Calculated properties

rhombohedral B2 Pd6 Pt1 Sr3 in No. 166 | r²SCAN | B NQCC (absolute value): 0.416 MHz | maximum boron nuclear quadrupole resonance (NQR) frequency: 0.208 MHz
rhombohedral In1 Te8 Ti4 in No. 166 | r2SCAN+rVV10 | logarithmic volume derivative of the magnetic moment: 4.37 | bulk modulus (K): 22.5 GPa
orthorhombic Ca3 P2 Pd1 in No. 62 | r²SCAN | shortest Pd–P bond length: 2.50 Å | shortest Ca–Pd bond length: 2.87 Å
K3NpSi2O8 in C2/m | HSE | computed smallest direct band-gap energy Eg,dir: 3.21 eV
SrMg2Ag4Zn in R-3m | r²SCAN | Fermi-level DOS projected onto Sr 4d orbitals (per eV per Sr atom): 0.70 | Fermi-level DOS projected onto Ag 4d orbitals (per eV per Ag atom): 0.027 | Fermi-level DOS projected onto Zn 3d orbitals (per eV per Zn atom): 0.004
hexagonal Al1 B8 Nb2 Zr1 in No. 191 | r²SCAN | elastic stiffness constant C11: 578 GPa | elastic stiffness constant C12: 54.9 GPa | elastic stiffness constant C13: 139 GPa | elastic stiffness constant C33: 375 GPa | elastic stiffness constant C44: 127 GPa
rhombohedral I8 K3 Na3 Sr1 in No. 166 | r2SCAN+rVV10 | Na NQCC (absolute value): 0.120 MHz | maximum sodium nuclear quadrupole resonance (NQR) frequency: 0.063 MHz | Vzz(Sr): 0.80 ×10²¹ V/m² | EFG asymmetry (Sr): 0.00 | Sr NQCC (absolute value): 5.92 MHz | maximum strontium nuclear quadrupole resonance (NQR) frequency: 0.987 MHz
orthorhombic F8 Li1 Na1 Sc2 in No. 65 | r2SCAN+SOC | valence-band spin splitting Δv: 0.00 meV | valence-band spin-splitting constant: 0.00 eV Å | energy separation of the spin-split conduction bands: 0.00 meV | k-linear conduction-band spin-splitting coefficient: 0.00 eV Å